First-principles data

hcp gold by PBE+D3(BJ) => calculated bandgap 0.00 eV; vs measured: Au (Fm-3m): band gap = 0 eV (a metal, no gap)
Zn2SeS in P2, #3 by MACE-MPA-0 (machine-learned potential) => formation energy -0.56 eV/atom